{"compound": "α-Al2O3", "space_group": "R-3c", "system": "N on O's site, charge +2, spin 1/2, about C1 symmetry, nucleus: Al with 5 O at 1.83 to 1.96 Å and 1 N at 2.11 Å, 2.11 Å from the atom with the most spin", "method": "DD-PBE0 on HSE06 geometries", "remark": "the isotropic part lacks core polarization", "²⁷Al isotropic hyperfine coupling constant [MHz]": -15.8, "axial hyperfine coupling constant b of ²⁷Al with A∥ = a + 2b [MHz]": 2.49}